ordered Cd₀.₂Hg₀.₄Zn₀.₄S (112̄0) surface (R3m), film 8.0 angstroms in thickness
functional: GGA-PBEsol
E_surf: 0.3 J/m2